Calculated properties

- tetragonal LaSi₂NbO₈ (I4̄m2): GGA-PBE calculated band gap 2.30 eV
- trigonal VTiBa₂S₆ (P3̄m1), -1.5% (112̄0) biaxial strain: GGA-PBEsol calculated band gap 0.00 eV
- orthorhombic InOH (Fddd): GGA-PBE calculated band gap 2.00 eV
- orthorhombic Sn₄SSe₂Te (Pmm2), in the Pb₄SSe₂Te lattice: GGA-PBE calculated band gap 0.00 eV